Calculated properties

| Formula | Symmetry | Method | Result |
|---|---|---|---|
| α-copper(I) gallium oxide | - | a fit to the RPA's screening (on r2SCAN's bands) | inverse range of the screening 1.41 Å⁻¹ |
| BeCd3Se4 | I-42m, no. 121 | HSE | volume 25 Å³/atom |
| Bi3PbBa4O12 | P-1, no. 2 | r²SCAN | spin polarisation of the current, negative for the minority spin 0.00 %; lowest plasma frequency of any direction 2.40 eV; highest plasma frequency of any direction 2.54 eV; resistivity times mean free path 45.9 10⁻¹⁶ Ω m²; resistivity times mean free path, along the best axis 45.0 10⁻¹⁶ Ω m²; resistivity times mean free path, along the worst axis 46.7 10⁻¹⁶ Ω m² |
| Ni4RbAs3 | P4/mmm, no. 123 | GGA-PBEsol | computed band gap 0.0 eV |